Task: estimate the hybrid DFT (HSE06) result for Mg on B's site in h-BN in P63/mmc (at the measured lattice, charge +1, spin 1, about C3v symmetry, nucleus: B with 3 N at 1.43 to 1.45 Å, 1.43 Å from the atom with the most spin, mean of 6 alike).
Answer: ¹¹B quadrupolar coupling constant CQ 3.71 MHz, quadrupole asymmetry parameter 0.11, atomic spin population (Voronoi partitioning) 0.006 electrons and atomic s spin population ρs (PAW sphere) -0.002 electrons

Q: What does r²SCAN ΔSCF on r²SCAN+rVV10 geometries give for an N atom (in C16H40N4Ta, which has no bond to the surface; bonded to 2 C and Ta; one of 2 alike) of reacted Ta(NtBu)(NEt2)3 (turned into C16H40N4Ta (with H from the slab, with no bond to the surface)) on Ru(0001)-(1×1)-H with H in all fcc hollows (coverage 0.63 per nm²) (remark: not checked against measurements; other products may be lower)?
A: The initial-state part of the N 1s shift (relative to N bonded to 2 C and Ta in gaseous Ta(NtBu)(NEt2)3, after adding the adsorbate-free surface's work function) is 2.23 eV.

Q: What does one-shot HSE06 on r²SCAN+rVV10 orbitals and geometries give for an unsupported ultrathin film of rutile-phase SnO2 (P42/mnm) consisting of 4 cation planes parallel to (110) (2×1 cell, with 1 × (O replaced by 2 Cl) on each face per 43 Å² cell) (remark: not checked against measurements; the k-mesh can miss a band edge)?
A: The energy from the valence band maximum to the vacuum level (average of both surfaces) is 8.81 eV, the electron affinity E_vac − EC (avg. of both sides) is 6.32 eV and the calculated band gap Eg (counting any surface states) is 2.5 eV.

Q: What does r²SCAN+rVV10 give for a loss peak (mostly the O-H stretch of OH bonded to Hf; the higher in wavenumber of 2 such) in the infrared difference spectrum (after less before, reacting groups only, field normal to the surface, 20 cm-1 line width) of the step Hf-O-H* + Ti(OMe)4 → Hf-O-Ti(OMe)3* + MeOH (earlier: HfCl4 binds at O-H and loses Cl as HCl, then H2O replaces the grafted group's Cl with OH, releasing HCl (three times)) on Q³ α-cristobalite SiO2(101) surface (4.9 SiOH nm⁻²) (1.6 nm² cell) (remark: such values missed their lab check in r2SCAN+rVV10; the product may have lower forms)?
A: The ν̃_harm is 3928 cm^-1.

Task: estimate the r²SCAN+rVV10 result for polar orthorhombic (Pca21) HfO2 with La on 12.5% of the cation sites and compensating vacancies on 3.12% of the O sites, with the dopants filling adjacent cation planes in turn, normal to the polar phase's b axis (stress-free, Hf28La4O62 cell) (remark: not checked against measurements).
Answer: average ion-clamped dielectric constant ε∞ 4.67

Q: What does RPBE on rescaled r²SCAN geometries give for a free-standing 1.79 nm thick (001) film of PtSi in Pnma (24 atomic layers, both faces Si-terminated and cut 0.66 Å above the next Pt layer)?
A: The Fermi-level DOS per atom is 0.252 states/(eV atom).

Q: What does ωB97X-D3(BJ) give for the reaction Nb(CH3)3Cl2(g) + SiH3N(CH3)2(g) → Nb(N(CH3)2)(CH3)3Cl(g) + SiH3Cl(g) (ligand exchange)?
A: The length of the reacting Nb–Cl bond in the first reactant is 2.32 Å, the Mayer bond order of the first reactant's reacting niobium–chlorine bond is 1.15, the Nb Hirshfeld charge (first reactant) is 0.79 e, the Si–N interatomic distance for the bond undergoing reaction in the second reactant is 1.72 Å, the Mayer bond order (MBO) of the reactive Si–N bond in the second reactant is 1.11 and the Hirshfeld partial charge on the Si atom of the second reactant is 0.34 e.

Task: estimate the optB88-vdW//rev-vdW-DF2 result for HI* → H* + I* on CoSi(100) (Co/Si-terminated) with 6.0 I/nm² preadsorbed (1.17 nm² cell) (remark: the same calculation in rev-vdW-DF2 missed its lab check on clean surfaces' barriers; it binds differently on the clean surface; the clean surface's value is doubtful).
Answer: TS energy shift, covered minus clean surface, gas-referenced 1.08 eV

Q: What does harmonic transition-state theory on rev-vdW-DF2 give for the reaction HF* → F* + H* on Si-terminated MnP-type RhSi(011) (axes b < a < c) precovered with 10.1 F per nm² (1.58 nm² cell) (remark: this method missed its lab check on clean surfaces' barriers; the layer has a lower arrangement that the search missed; the surface itself rearranges; counts from the reactant's rearranged layer; the top may be too high, as its layer is in a higher form than the reactant's; may include a further rebuilding of the surface; any barrier to entering the layer is left out)?
A: The log10(reaction probability per collision from the gas) at 300 °C, site blocking by the layer ignored is -2.8.

Task: estimate the DFT (PBEsol) result for Mg/Mo co-substituted wurtzite GaN with cation-site fractions of 12.5% Mg and 4.17% Mo (stress-free, one quasi-random Ga40Mg6Mo2N48 cell, uniform polarization reversal through the layered hexagonal structure) (remark: the same calculation in r2SCAN+rVV10 missed its lab check; real films switch at far lower fields).
Answer: intrinsic switching field from the maximum slope of the energy path, forward 28.6 MV/cm and intrinsic coercive field from the maximum slope of the switching path, backward 29.1 MV/cm

Q: What does DFT (r2SCAN) give for a freestanding 3.66-nm-thick (001)-oriented thin film of Al3Zr in I4/mmm (D023 structure, 25 atomic layers, both faces Al-terminated and cut 2.14 Å above the next Al/Zr layer, 300 K, current along [110]) (remark: not checked against measurements)?
A: The ballistic conductance per unit width is 21.0 G₀/nm, the ballistic conductance per unit area is 0.445 ×10¹⁵ S/m², the area-normalized ballistic conductance relative to bulk is 1.04 and the electrical conductivity normalized to the bulk value for the same constant relaxation time is 0.955.

Task: estimate the harmonic transition-state theory on rev-vdW-DF2 result for the Ni(CH2CHCH2)2* → Ni(CH2CHCH2)(CH2CCH2)* + H* step on Ni-terminated δ-Ni2Si(100), indexed with b < a < c, at an I precoverage of 4.8 nm⁻² (1.05 nm² cell) (remark: this method missed its lab check on clean surfaces' barriers; the barrier may be too high, as the path starts above the reactants' lowest state; the layer rearranges into a higher form than its reference, and a lower one may exist; may be too fast, as any rise to the separated fragments isn't counted).
Answer: log10(reaction probability per collision from the gas) at 300 °C, site blocking by the layer ignored -8.7

Q: What does optB86b-vdW give for a bilayer of GaSe-type GaInTe2 (Te-In-Ga-Te from the bottom) on GaSe-type GaInTe2 (Te-Ga-In-Te from the bottom) sliding from AbbA BccB to AbbA CaaC stacking (sites lettered from the bottom, anions in capitals) (remark: not checked against measurements; sensitive to the choice of valence shells)?
A: The line energy of a shear domain wall in the Frenkel-Kontorova model is 0.666 eV/nm, the tensile domain wall energy γDW from the Frenkel-Kontorova model is 1.080 eV/nm and the tensile domain wall thickness in the FK model is 5.70 nm.

Task: estimate the r²SCAN+rVV10 result for tungsten substituted for titanium at the head-to-tail 90° (101) domain boundary in tetragonal PbTiO3 (charge +2, defect at (0.5, 0.5, 0.5) of the non-polar parent's cell, one defect per 89 Å² of wall) (remark: not checked against measurements; a lower bound).
Answer: barrier to domain-wall motion in the defect-free reference, same wall area 0.043 eV

Q: What does ωB97M-V/SMD//B3LYP-D4 give for the second transition state in the aqueous cleavage of the Si-O bond of Si(CH3)2(OH)-OSi(OH)3 (a cluster model of a low-k organosilicate) by HO2⁻ (keeping its O-O bond) (3 further explicit waters, etchant at 1 mol/L, associative path; at this point: Si-O breaks)?
A: The Wiberg bond index (WBI) for the Si-O bond to the departing group is 0.17, the net atomic charge of the silicon centre from intrinsic atomic orbitals is 1.67 e and the net atomic charge of the leaving O from IAO population analysis is -1.04 e.

Q: What does LAK on r²SCAN geometries give for a Ga atom (bonded to 5 O; 3.32 Å from the defect) at an O vacancy holding one H (charge -1; as H on metal; the missing O was bonded to 2 In and 1 Ga; nearest metals Ga at 1.7 Å, In at 1.8 Å, In at 2.2 Å, Ga at 3.1 Å and Ga at 3.4 Å) in amorphous In-Ga-Zn oxide (In:Ga:Zn = 3:2:1) (remark: such values missed their lab check; a learned potential made the glass; it may ionize in a larger cell; metals trap two of the electrons, and in HSE06 such forms are almost never as stable as charge +1)?
A: The ⁷¹Ga quadrupole coupling C_Q (eQV_zz/h) is 16.3 MHz.